Sr2Rh4GeBi3 (No. 115) by r2SCAN meta-GGA => density of states at the Fermi energy 0.58 per eV per atom
Na3UGe2Te6 (No. 12) by HSE06 hybrid DFT => calculated bandgap energy 0.9 eV
Ti2PtAuAl2 (P-6m2) by r2SCAN meta-GGA => magnitude of ms(Ti) with SOC 0.65 Bohr magnetons, net spin moment with SOC 1.72 μB per formula unit
SrZn6Ga2 (No. 123) by r2SCAN meta-GGA => modulus of the gallium nuclear quadrupole coupling e²Qq/h 18.1 MHz, highest nuclear quadrupole resonance frequency of gallium 9.06 MHz
La8As3NSe4 (No. 166) by r2SCAN+rVV10 => free-carrier plasma energy without interband screening 3.12 eV, minimum unscreened plasma energy over polarizations 2.96 eV, first (lowest) plasmon energy 1.53 eV, width of the transparent window on the high-energy side of the plasmon 0.00 eV, solar absorptance αs (opaque) 62 %, T_lum (film thickness 10 nm) 70 %
A-site-ordered perovskite PrCu3Ru4O12 by r2SCAN+U => O 2p PDOS per atom integrated over occupied states 4.9, O 2p-band center vs. EF (occupied states) -4.89 eV
Hf2Pt2SnGe (Pm) by HSE06 hybrid DFT => calculated min. direct gap 1.33 eV, calculated electronic band gap Eg with SOC included 1.23 eV, calculated minimum direct band gap with spin-orbit coupling 1.23 eV
C12H10CoN4O6V2 (P-1) by r2SCAN+rVV10 => energy above the convex hull 183 meV per atom, E_coh per atom 5.34 eV per atom, mass per unit volume 2.17 g cm⁻³
TiNbCP (No. 187) by r2SCAN meta-GGA => N_3d(EF) of Ti in states/(eV·Ti atom) 0.35, N_4d(EF) of Nb in states/(eV·Nb atom) 0.44, N_2p(EF) of C in states/(eV·C atom) 0.036, N_3p(EF) of P in states/(eV·P atom) 0.039
ScZnInGa (No. 47) by r2SCAN meta-GGA => formation enthalpy -0.4 eV per atom
La5Pd2Al (I4/mcm) by r2SCAN meta-GGA => N_5d(EF) of La in states/(eV·La atom) 0.68, N_4f(EF) of La in states/(eV·La atom) 0.073, N_4d(EF) of Pd in states/(eV·Pd atom) 0.091, N_3p(EF) of Al in states/(eV·Al atom) 0.41
C18H10N2O2S2 (No. 9) by r2SCAN+rVV10 => energy above the convex hull 210 meV per atom, E_coh per atom 5.48 eV per atom, mass per unit volume 1.69 g cm⁻³
Y5Sc4 (P63/mcm) by r2SCAN meta-GGA => 450 nm reflectance 55 %, 550 nm reflectance 56 %, 633 nm reflectance 54 %, 650 nm reflectance 53 %
Ni6Zn2CN (No. 123) by r2SCAN meta-GGA => average Ni Bader charge 0.27 e, average Zn Bader charge 0.32 e, average C Bader charge -1.03 e, average N Bader charge -1.25 e
BaCuCl3 (No. 14) by HSE06 hybrid DFT => calculated bandgap energy 4.5 eV
Sr3MgRu2O9 (P-3m1) by r2SCAN shifted to the HSE06 gap => calculated excess of the optical onset over the energy gap 0.30 eV, direct absorption edge (α = 10 μm⁻¹) 3.00 eV, direct optical absorption coefficient α at λ = 589 nm 0.00 per μm, ideal PCE at 0.5 μm absorber thickness (direct transitions only) 6.8 %